Simulation summary

[DFT (PBEsol)] Mg3IrGa3Ge2 (P-62m, No. 189): lowest optical-branch frequency at the BZ center (negative for an imaginary mode) = 90.03 1/cm, e-ph resistivity at 300 K (I ∥ ab) = 21.26 μΩ cm, 300 K lattice-scattering resistivity along c = 15.71 μΩ cm, electron-phonon coupling constant λ = 0.506, conduction-electron mean free path at 300 K = 7.399 nm
[LMBJ] Cs4TlF5 (I4, No. 79) (remark: doubtful): directionally averaged hole effective mass (harmonic mean) = 2.977 m₀
[r2SCAN meta-GGA] LaHTeSe (Pm, No. 6) (remark: doubtful): directionally averaged hole effective mass (harmonic mean) = 0.539 m₀
[MACE-MPA-0 (machine-learned potential)] InGaBi2O8 (P-1) (remark: without LO-TO splitting): highest phonon wavenumber at q = 0 (without LO–TO splitting) = 646 1/cm